First-principles data

aqueous hydrolysis of the Si-N bond of Si(NH₂)₃-NH₂ (Si3N4 cluster model) assisted by ethylenediamine (EDA), associative attack at 1 molar etchant, with 3 more water molecules included explicitly by ωB97M-V/C-PCM//B3LYP-D4 (remark: this method missed its lab check; the change with temperature is unreliable; ωB97M-V's Si-N barriers are far below those from measured etch rates) => log10 of the pseudo-first-order Eyring rate constant per bond in s⁻¹ at 80 °C and 1 mol/L etchant 1.0
Sn-substituted Pbca ZrO₂ (antipolar orthorhombic), Sn/(all cations) = 18.8%, zero pressure, one Zr₂₆Sn₆O₆₄ SQS by HSE06 on r²SCAN+rVV10 geometries (remark: not checked against measurements) => energy above the polar orthorhombic phase (Pca2_1) 8.9 meV per formula unit
amorphous Al₂O₃ with 7.2 F/nm², reaction Al* + 3 F* + 2 HI(g) → Al vacancy + AlFI2(g) + 2 HF(g) at a top Al atom (originally bonded to 2 O and 2 F), 1.11 nm² supercell by HSE06-D3(BJ)//r²SCAN+rVV10 (remark: r2SCAN+rVV10 missed its lab check on which materials etch; one patch of a glass that a learned potential made; the surface is metastable, as it has a lower form) => overall ΔE per removed atom 3.62 eV
InGaZnO₄ (amorphous, quench rate = 270 K/ps), O vacancy (charge +1; the missing O was bonded to 2 In and 1 Ga; nearest metals In at 2.0 Å, In at 2.1 Å, Ga at 2.3 Å, Ga at 3.5 Å and In at 3.8 Å) by HSE06 on r²SCAN geometries (remark: not checked against measurements; a learned potential made the glass; this form is never the stable one in HSE06) => overall ESR hyperfine broadening from In, Ga and H nuclei (standard deviation σ) 479.2 mT, root-mean-square width of the entire electron spin resonance spectrum arising from indium, gallium and hydrogen hyperfine interactions (neglecting the nucleus that broadens it most) 29.6 mT, spin participation number divided by the number of atoms in the cell (N ≈ 170) 0.028
a shorted capacitor of tetragonal (P4mm) BaTiO3 (001) between Ru-ended RuAl(001) electrodes, 17 cation planes thick, ending in TiO2, CsCl-type RuAl strained to fit the film, abrupt single-domain model, planes counted from the interface that the polarization points away from by r²SCAN+rVV10 (remark: not checked against measurements; the electrode is strained by up to 5.9%) => out-of-plane polar cation–anion displacement δ_z in cation plane 1 0.05 angstrom, out-of-plane polar cation–anion displacement δ_z in cation plane 2 0.09 angstrom, out-of-plane polar cation–anion displacement δ_z in cation plane 3 0.10 angstrom, out-of-plane polar cation–anion displacement δ_z in cation plane 4 0.09 angstrom, out-of-plane polar cation–anion displacement δ_z in cation plane 5 0.10 angstrom, out-of-plane polar cation–anion displacement δ_z in cation plane 6 0.09 angstrom
amorphous Si₃N₄, surface groups: 4.3 NH₂/nm² + 4.3 NH/nm², reaction Mo(cht)(CO)3 → Mo(cht)(CO)2* + CO (Mo(cht)(CO)3 = tricarbonyl(cycloheptatriene)molybdenum) at a full inhibitor layer of acetylacetone (enol) (bound by Hacac + NH2* → C5H7O2* + NH3; 3.4 per nm²), surface cell area 1.16 nm² by ωB97M-V//r²SCAN+rVV10 (remark: not checked against measurements; from a constrained structure, not a true saddle; its edge-sharing tetrahedra may be unusually reactive; one patch of a glass that a learned potential made; the slab has a lower form) => ΔE_TS (vs. separated reactants) 5.52 eV, activation barrier relative to the adsorbed state 6.20 eV, E_TS(inhibited) − E_TS(uninhibited), each at its best site 4.98 eV
amorphous In-Ga-Zn oxide (In:Ga:Zn = 5:1:6), O atom (neighbours Zn at 1.99 Å (which has 4 O), Zn at 2.05 Å (4 O), In at 2.12 Å (5 O), In at 2.20 Å (6 O)), defect-free, quenched sample 1 by LAK ΔSCF on r²SCAN geometries (remark: not checked against measurements; a learned potential made the glass) => ΔBE(O 1s) relative to the O mean in the defect-free film 0.14 eV
O-deficient orthorhombic Pca2_1 Hf₀.₅Zr₀.₅O₂ with uncompensated vacancies on 1.56% of the O sites, ε_biax = -2%, (001) film, one Hf₁₆Zr₁₆O₆₃ SQS, monodomain, axes: 1 long, 3 along P (P = 0 in fluorite) by LDA (remark: not checked against measurements) => piezoelectric strain coefficient d33,f of a clamped thin film, normal to the film plane -3.11 pm/V
gaseous 1-methylcyclopentadiene (MeCpH), C atom (bonded to H and 2 C; C-C 1.35 to 1.46 Å; the higher in binding energy of 2 such), isolated molecule by r²SCAN ΔSCF on r²SCAN+rVV10 geometries => C 1s core ionization energy (vacuum-level reference, calibrated using one measured peak) 290.12 eV, C 1s binding energy shift relative to C bonded to 4 H in gas-phase CH₄ -0.72 eV, initial-state contribution to the C 1s core-level shift relative to C bonded to 4 H in gas-phase CH₄ 0.41 eV, electronic relaxation part of the carbon 1s XPS shift, referenced to C attached to 4 H in CH₄ vapour -1.13 eV
SiMe3Cl adsorbed on bare monoclinic ZrO2(-111), intact molecule, surface coverage 0.75 nm^-2 by r²SCAN+rVV10 (remark: at best metastable, as a reacted form is lower in r2SCAN+rVV10) => shortest bond from adsorbate Cl to surface Zr 2.99 angstrom, largest change in Si-Cl bond length on adsorption 0.045 angstrom, largest change in Si-C bond length on adsorption -0.011 angstrom
solid Ga(PMe3)Cl3, molecular solid, P21/m, 2 f.u. per primitive cell, assumed isostructural with the aluminum analogue by r²SCAN+rVV10//rev-vdW-DF2 (remark: the same calculation in rev-vdW-DF2 missed its lab check on differences between like compounds) => static sublimation energy without vibrational contributions 123.1 kJ/mol, enthalpy of sublimation at 298 K 118.4 kJ/mol
H interstitial in amorphous In-Ga-Zn-O (In:Ga:Zn = 1:3:2), simulation cell of 168 atoms, sample ID 8 by r²SCAN (remark: a learned potential made the glass; the activation energy is too high, to judge by measurements) => percolation barrier for migration, referenced to the deepest site, charge +1 1.22 eV
first transition state in the aqueous cleavage of the Si-N bond of Si(OH)-NH at a corner of the cage Si4(NH)6, whose other corners bear H (a cluster model of silicon nitride) by H3PO4, 3 further explicit waters, etchant at 1 mol/L, associative path; at this point: Si-O forms by ωB97M-V/SMD//B3LYP-D4 => Si(central)–N(leaving) Wiberg index 0.52, intrinsic atomic orbital (IAO) charge on the Si center 1.77 e, leaving-nitrogen IAO charge -0.95 e, Wiberg bond order (WBO) of the forming silicon–oxygen bond 0.15
SiFCH₃* → CH₃* + SiF* on Si-terminated RhSi(011) (MnP-type, b < a < c) by harmonic transition-state theory on optB88-vdW//rev-vdW-DF2 (remark: the same calculation in rev-vdW-DF2 missed its lab check on barriers) => log10 of the forward rate coefficient in s⁻¹ at 200 °C 3.2, log10 of the forward rate coefficient in s⁻¹ at 300 °C 4.9, log10 of the forward rate coefficient in s⁻¹ at 400 °C 6.1, log10 of the reverse reaction rate per site in s⁻¹ at unit coverages and 300 °C 5.4
the C54 TiSi2(001) / 4 atomic planes of Mo2N (fcc metal with ordered N in half of its octahedral holes)(001) / C54 TiSi2(001) junction, listed from the bottom up, matched at 7:8:7 surface cells, strained by up to 2%, each crystal's close-packed rows turned from the last one's by 14° then 14°, with a the shortest axis and c the longest by RPBE (remark: the same calculation in r2SCAN missed its lab check; an idealized interface) => work of adhesion at the upper Mo₂N/TiSi₂ interface 2.52 J/m²
dissociation of CuHF⁻ into CuH⁻ and F in the gas phase by ωB97M-V//ωB97X-D3(BJ) (remark: not checked against measurements) => dissociation energy at 0 K 5.98 eV